Calculated properties

Sc-Co-Ir compound Sc3CoIr2 [No. 164]
functional: DFT (r2SCAN)
plasma frequency: 3.44 eV
rms Fermi velocity: 5.28 ×10⁵ m/s
resistivity times mean free path: 23.2 ×10⁻¹⁶ Ω m²
lowest plasma frequency: 3.14 eV
highest plasma frequency: 3.59 eV
resistivity times mean free path along best axis: 21.8 ×10⁻¹⁶ Ω m²

Ni-Pd-Pt compound NiPd2Pt [No. 123]
functional: DFT (r2SCAN)
plasma frequency: 6.40 eV
rms Fermi velocity: 5.32 ×10⁵ m/s
resistivity times mean free path: 7.70 ×10⁻¹⁶ Ω m²
lowest plasma frequency: 5.53 eV
highest plasma frequency: 6.80 eV
resistivity times mean free path along best axis: 6.97 ×10⁻¹⁶ Ω m²

Sn5SbTe4 [No. 87]
functional: r2SCAN+rVV10
plasma frequency: 3.91 eV
rms Fermi velocity: 6.96 ×10⁵ m/s
resistivity times mean free path: 24.9 ×10⁻¹⁶ Ω m²
lowest plasma frequency: 3.65 eV
highest plasma frequency: 4.39 eV
resistivity times mean free path along best axis: 19.7 ×10⁻¹⁶ Ω m²

strontium palladium gold arsenide (Sr2PdAu3As4) [No. 115]
functional: DFT (r2SCAN)
plasma frequency: 3.85 eV
rms Fermi velocity: 5.74 ×10⁵ m/s
resistivity times mean free path: 20.7 ×10⁻¹⁶ Ω m²
lowest plasma frequency: 2.58 eV
highest plasma frequency: 4.35 eV
resistivity times mean free path along best axis: 16.9 ×10⁻¹⁶ Ω m²

Mg3Ir2Si [Fd-3m]
functional: DFT (r2SCAN)
plasma frequency: 2.89 eV
rms Fermi velocity: 4.35 ×10⁵ m/s
resistivity times mean free path: 26.4 ×10⁻¹⁶ Ω m²

La-Mg-Zn compound La2Mg15Zn2 [No. 166]
functional: DFT (r2SCAN)
plasma frequency: 3.00 eV
rms Fermi velocity: 4.51 ×10⁵ m/s
resistivity times mean free path: 26.8 ×10⁻¹⁶ Ω m²
lowest plasma frequency: 2.92 eV
highest plasma frequency: 3.16 eV
resistivity times mean free path along best axis: 23.9 ×10⁻¹⁶ Ω m²

Ba2Sr5 [C2/c]
functional: DFT (r2SCAN)
plasma frequency: 1.17 eV
rms Fermi velocity: 2.64 ×10⁵ m/s
resistivity times mean free path: 115 ×10⁻¹⁶ Ω m²
lowest plasma frequency: 0.89 eV
highest plasma frequency: 1.58 eV
resistivity times mean free path along best axis: 68.8 ×10⁻¹⁶ Ω m²

Sc-Zn compound Sc2Zn17 [No. 166]
functional: DFT (r2SCAN)
plasma frequency: 4.20 eV
rms Fermi velocity: 6.69 ×10⁵ m/s
resistivity times mean free path: 19.5 ×10⁻¹⁶ Ω m²
lowest plasma frequency: 4.16 eV
highest plasma frequency: 4.27 eV
resistivity times mean free path along best axis: 19.4 ×10⁻¹⁶ Ω m²

magnesium platinum germanide (MgPtGe2) [No. 63]
functional: DFT (r2SCAN)
plasma frequency: 4.58 eV
rms Fermi velocity: 7.28 ×10⁵ m/s
resistivity times mean free path: 18.0 ×10⁻¹⁶ Ω m²
lowest plasma frequency: 4.25 eV
highest plasma frequency: 4.86 eV
resistivity times mean free path along best axis: 16.5 ×10⁻¹⁶ Ω m²

Cr-Ni-Ir compound Cr2Ni9Ir [No. 2]
functional: DFT (r2SCAN)
plasma frequency: 2.36 eV
rms Fermi velocity: 1.44 ×10⁵ m/s
resistivity times mean free path: 14.5 ×10⁻¹⁶ Ω m²
lowest plasma frequency: 2.14 eV
highest plasma frequency: 2.65 eV
resistivity times mean free path along best axis: 12.3 ×10⁻¹⁶ Ω m²

Zr-Pd-Pt-Al compound Zr2PdPtAl2 [No. 187]
functional: DFT (r2SCAN)
plasma frequency: 5.07 eV
rms Fermi velocity: 5.47 ×10⁵ m/s
resistivity times mean free path: 10.8 ×10⁻¹⁶ Ω m²
lowest plasma frequency: 3.34 eV
highest plasma frequency: 7.40 eV
resistivity times mean free path along best axis: 5.26 ×10⁻¹⁶ Ω m²

zirconium gallium carbide (Zr10Ga6C) [No. 162]
functional: DFT (r2SCAN)
plasma frequency: 2.33 eV
rms Fermi velocity: 2.33 ×10⁵ m/s
resistivity times mean free path: 24.1 ×10⁻¹⁶ Ω m²
lowest plasma frequency: 1.68 eV
highest plasma frequency: 3.26 eV
resistivity times mean free path along best axis: 12.8 ×10⁻¹⁶ Ω m²